Crystal	System	Method	Remark	Result
bare W(110) slab	MoOF4 adsorbed on a full inhibitor layer of aniline (bound by aniline → C6H6N* + ½ H2; 2.7 per nm²), A = 1.48 nm², P = 10 Pa	transition-state theory on optB88-vdW//r²SCAN+rVV10	not checked against measurements; the inhibitors move aside, over an unknown barrier; with estimated vibrations	base-10 logarithm of the equilibrium fractional coverage of the intact adsorbate at 400 °C, without reactions 0.0
disordered RuO2 layer on Ru(0001), with 3.8 OH per nm² (a model of ruthenium's native oxide), carrying the product of O-H* + MoOCl4 → O-MoOCl3* + HCl	H2 adsorbed, 1.57 nm² supercell	r²SCAN+rVV10	one patch of a glass that a learned potential made	μ_cell(after adsorption) − μ_cell(before adsorption), positive for the positive end outward 0.05 e Å; adsorption-induced work function change -0.05 eV; zero-point vibrational energy correction to E_ads 0.08 eV; adsorption entropy from harmonic vibrational frequencies at 250 °C and 1 bar -91 J/(mol K)
amorphous MoO₃, OH coverage 4.1 nm⁻² (native MoOx model)	tricarbonyl(trimethylenemethane)ruthenium adsorbed on a full inhibitor layer of aniline (bound by aniline + OH* → C6H6N* + H2O; 2.7 per nm²), less one molecule per cell,, A = 1.46 nm², P = 10 Pa	transition-state theory on HSE06-D3(BJ)//r²SCAN+rVV10	not checked against measurements; one patch of a glass that a learned potential made; with estimated vibrations	base-10 logarithm of the equilibrium fractional coverage of the intact adsorbate at 250 °C, without reactions -3.9
bare Cu(111) slab	reaction Ru(C6H6)(chd) → C12H13Ru* + H* (by C-H scission; Ru(C6H6)(chd) = (benzene)(1,3-cyclohexadiene)ruthenium) at a full inhibitor layer of aniline (bound by aniline → C6H6N* + ½ H2; 5.4 per nm²), less one molecule per cell,, A = 1.48 nm², P = 10 Pa	transition-state theory on rev-vdW-DF2//r²SCAN+rVV10	not checked against measurements; a higher saddle may lie on the way; a surface atom is drawn up, over an unknown barrier; an unconfirmed saddle; assumes that the H is carried off; with estimated vibrations	log10 of the site-normalised net rate (s⁻¹) at 150 °C, parallel reactions not considered -37.3; log10 of the site-normalised net rate (s⁻¹) at 250 °C, parallel reactions not considered -30.3; log10 of the site-normalised net rate (s⁻¹) at 350 °C, parallel reactions not considered -25.5
non-crystalline Si₃N₄ with 4.3 surface NH₂ and 4.3 surface NH per square nanometer	reaction N-H* + HfCl4 → N-HfCl3* + HCl at a full inhibitor layer of (3-aminopropyl)triethoxysilane (bound by APTES → SiC9H22NO3* + H*; 1.7 per nm²), 1.16 nm² supercell	rev-vdW-DF2//r²SCAN+rVV10	not checked against measurements; its edge-sharing tetrahedra may be unusually reactive; one patch of a glass that a learned potential made; the reference layer relaxed to a lower form; the slab has a lower form	ΔETS (vs. separated reactants) -0.27 eV; energy barrier with respect to the adsorbed state 1.36 eV; inhibitor-induced shift in transition-state energy (inhibited minus uninhibited surface, each at its best site) 0.80 eV
Mo(110)-(2×1)-O (0.5 ML, threefold hollow sites)	reaction RuCp2 → C10H9Ru* + H* (by C-H scission, with the H going to the surface's O; RuCp2 = bis(cyclopentadienyl)ruthenium), 1.12 nm² supercell	rev-vdW-DF2//r²SCAN+rVV10	not checked against measurements	reaction energy to the adsorbed products, relative to the separated reactants -0.39 eV
pristine (100) surface of TiN	reaction Ru(EtCp)2 → C14H17Ru* + H* (by C-H scission, on the surface's metal atoms; Ru(EtCp)2 = bis(ethylcyclopentadienyl)ruthenium) at a full inhibitor layer of pentanenitrile (bound by BuCN → C5H8N* + ½ H2; 2.8 per nm²), less one molecule per cell,, A = 1.78 nm², P = 10 Pa	transition-state theory on optB88-vdW//r²SCAN+rVV10	not checked against measurements; assumes that the H is carried off; its electronic state is in doubt; no saddle was found; other bonds change too; the products lie above the transition state; with estimated vibrations	log10 of the site-normalised net rate (s⁻¹) at 150 °C, parallel reactions not considered -3.5; log10 of the site-normalised net rate (s⁻¹) at 250 °C, parallel reactions not considered -0.4; log10 of the site-normalised net rate (s⁻¹) at 350 °C, parallel reactions not considered 0.0
amorphous Al2O3 with 7.2 OH per nm²	reaction [C6H5N]H* + InMe3 → [C6H5N]InMe2* + CH4 (InMe3 = trimethylindium) at a full inhibitor layer of aniline (bound by aniline + OH* → C6H6N* + H2O; 4.5 per nm²), less one molecule per cell,, 1.11 nm² cell, gas at 10 Pa	transition-state theory on r²SCAN+rVV10	not checked against measurements; one patch of a glass that a learned potential made; the slab has a lower form; with estimated vibrations	Arrhenius activation energy of the surface reaction starting from the adsorbed state at 250 °C 1.50 eV; log10 of the prefactor of the reaction from the adsorbed state in s⁻¹ at 250 °C 14.7; log10(k/s⁻¹) from the adsorbed state at 250 °C 0.2; log kb (base 10, backward reaction, s⁻¹) at 250 °C -0.1; log10 of the reaction probability per surface collision at 250 °C -9.1